Calculated properties

formula; case; functional; remark; log10 of the equilibrium site occupancy (fraction of sites) by the intact molecule at 250 °C, neglecting reactions
clean TiN(100) surface; "(1,3-cyclohexadiene)(p-cymene)ruthenium adsorbed on a full inhibitor layer of acetylacetone (enol) (bound by Hacac → C5H7O2* + ½ H2; 3.4 per nm²), less one molecule per cell,, supercell area 1.78 nm², p_gas = 10 Pa"; transition-state theory on r2SCAN+rVV10; "not checked against measurements; its electronic state is in doubt; with estimated vibrations"; -9.7
amorphous HfO2 with 6.7 OH/nm²; "HfCl4 adsorbed on a full inhibitor layer of methanethiol (bound by MeSH + OH* → CH3S* + H2O; 3.3 per nm²), supercell area 1.19 nm², p_gas = 10 Pa"; transition-state theory on optB88-vdW//r2SCAN+rVV10; "not checked against measurements; one patch of a glass that a learned potential made; with estimated vibrations"; -0.2